Computed values

- Rb5Ce2Br12 in C2/m: r²SCAN+U formation energy -1.96 eV per atom
- PbAlPuO6 in P-31c: DFT-r2SCAN formation energy -2.31 eV per atom
- BaHf(BO3)2 in R-3c: DFT-r2SCAN formation energy -3.21 eV per atom
- PbCeF6 in P2/c: DFT-r2SCAN formation energy -3.48 eV per atom
- CsAmNb2O7 in Pmc21: DFT-r2SCAN formation energy -2.96 eV per atom
- PbY3O6 in R-3: DFT-r2SCAN formation energy -3.12 eV per atom
- AgGa in Pnma: DFT-r2SCAN formation energy 0.02 eV per atom
- La2MnInS5 in Cmc21: DFT-r2SCAN formation energy -1.70 eV per atom
- MnNi2Ga2 in P-3m1: DFT-r2SCAN formation energy -0.32 eV per atom
- Ba2ZnCl6 in P21/c: r²SCAN+rVV10 formation energy -2.48 eV per atom
- Sr3CaCu2O6 in Cm: r²SCAN+U formation energy -2.39 eV per atom
- Ag2TiSiO5 in P4/nmm: DFT-r2SCAN formation energy -2.13 eV per atom
- HoMg2Cu9 in P63/mmc: DFT-r2SCAN formation energy -0.18 eV per atom
- SrCa3Cu2 in C2/m: DFT-r2SCAN formation energy -0.06 eV per atom
- Ca8Bi5As in I-4: r²SCAN+rVV10 formation energy -1.07 eV per atom
- KNiPaS3 in Cmcm: DFT-r2SCAN formation energy -1.58 eV per atom
- Mn3Co4Sb in I4/mmm: DFT-r2SCAN formation energy -0.16 eV per atom
- Sc2ZrGa4 in I4/mmm: DFT-r2SCAN formation energy -0.59 eV per atom
- Ca8PdAu2 in Cm: DFT-r2SCAN formation energy -0.44 eV per atom
- ZnGaCl4 in P-1: r²SCAN+rVV10 formation energy -1.26 eV per atom
- Ba6RhAu in P-31c: DFT-r2SCAN formation energy -0.33 eV per atom
- Sc6RhSe2 in P-62m: DFT-r2SCAN formation energy -0.99 eV per atom
- K3LaCe2S6 in C2/m: r²SCAN+rVV10 formation energy -2.16 eV per atom
- CrFe4Pd15 in P4/mmm: DFT-r2SCAN formation energy -0.15 eV per atom